Formula	Symmetry	Case	Theory	Result
TiZrCN	P4mm	B dopant on a C site (BC) (next to 5 Ti and 1 Zr), site fraction 1/8	DFT (PBEsol)	density of states within about 0.4 eV of the Fermi level 0.259 states/eV per atom
Cd$_{2}$ZnS$_{2}$Te	P3m1	Ga dopant on a Cd site (GaCd) (next to 4 S), site fraction 1/8	DFT (r2SCAN)	computed gap between filled and empty levels 0.000 eV
magnesium zinc hafnium oxide (MgZnHf$_{4}$O$_{10}$)	Amm2	-	DFT (r2SCAN)	computed band gap 5.01 eV
BeIn$_{2}$GeN$_{4}$	I$\bar{4}$2m	-	DFT (r2SCAN)	volume 12.2 Å³/atom
tin germanide (Sn$_{5}$Ge$_{7}$)	P3m1	neutral Ge vacancy (VGe) (site 7 of 7), Sn-rich case, periodic cell with 36 atoms	MACE-MPA-0 (machine-learned potential)	formation energy 1.37 eV
nickel bismuth platinum oxide (NiBi$_{2}$PtO$_{6}$)	R3	neutral O vacancy (VO) (2-fold site), 30 atoms per supercell	hybrid DFT (HSE06)	largest shift of a host atom 0.265 Å
nickel vanadium oxide (NiVO$_{4}$)	C2/c	(110) surface, thickness t = 4.5 Å	DFT (PBEsol)	magnetic moment 0.14 μB/atom
NiCu$_{5}$In$_{2}$ intermetallic	P4/mmm	neutral O interstitial ($\mathrm{O_{i}}$), 32-atom cell, chemical potentials of the pure elements	DFT (PBEsol)	formation energy -0.36 eV